Calculated properties

According to r²SCAN + SOC, ordered K₁.₅Li₀.₅CdH₄ (space group P3̄m1) has a r2SCAN band gap with spin-orbit coupling of 4.21 eV.

According to r²SCAN + SOC, Au1 Cl5 K6 (space group C2/m) has a r2SCAN band gap with spin-orbit coupling of 4.35 eV.

At the r²SCAN + SOC level, La1 O6 Sb1 Zr1 (space group P3̄1c) shows a r2SCAN band gap with spin-orbit coupling of 4.30 eV.

At the r²SCAN + SOC level, YScTeO6 (space group P-31c) shows a r2SCAN band gap with spin-orbit coupling of 4.15 eV.

At the r²SCAN + SOC level, Cs2 F4 O1 Po1 (space group Cmcm) shows a r2SCAN band gap with spin-orbit coupling of 4.67 eV.

According to r²SCAN + SOC, Tl3PaS4 (space group Cmmm) has a r2SCAN band gap with spin-orbit coupling of 0.36 eV.

At the r²SCAN + SOC level, C14H10O2 (space group P-1) shows a r2SCAN band gap with spin-orbit coupling of 1.95 eV.

At the r²SCAN + SOC level, ordered Hf₀.₇₅Ti₀.₂₅O₂ (space group P1̄) shows a r2SCAN band gap with spin-orbit coupling of 3.32 eV.

At the r²SCAN + SOC level, Ba4 In6 O13 (space group Iba2) shows a r2SCAN band gap with spin-orbit coupling of 0.88 eV.

According to r²SCAN + SOC, Bi2 Cl1 O4 Tl1 (space group P4/mmm) has a r2SCAN band gap with spin-orbit coupling of 1.64 eV.

At the r²SCAN + SOC level, hexagonal gallium(III) sulfide shows a r2SCAN band gap with spin-orbit coupling of 2.31 eV. When Ga2S3 (Cc) is measured, the band gap is 3.2 eV.

According to r²SCAN + SOC, CsK4I5 (space group Immm) has a r2SCAN band gap with spin-orbit coupling of 4.25 eV.

At the r²SCAN + SOC level, C₂H₂AgN₃ (space group P1̄) shows a r2SCAN band gap with spin-orbit coupling of 3.70 eV.

According to r²SCAN + SOC, C10H10CdCl2N2 (space group P21/c) has a r2SCAN band gap with spin-orbit coupling of 3.69 eV.

According to r²SCAN + SOC, C₁₂H₁₄CdI₂N₂ (space group C2/c) has a r2SCAN band gap with spin-orbit coupling of 3.65 eV.

According to r²SCAN + SOC, Au3 P7 Sn1 (space group P2₁/m) has a r2SCAN band gap with spin-orbit coupling of 0.14 eV.